DFT results

When NiIr2Se4 [C2/m] is calculated with PBEsol, the heat of formation is -0.20 eV atom⁻¹.
We ran r²SCAN on Cr<sub>3</sub>MoNbC<sub>2</sub> [Cm, #8] (uniaxial strain ε = -1% along [001]) and found that its largest Cr–ligand distance in the first coordination shell is 2.361 Å and its average Poisson strain is 0.354 %.